Computed values

Q: What does r2SCAN meta-GGA give for the RuMo₅V₆(120) surface (space group Immm, #71)?
A: The WF is 4.03 eV.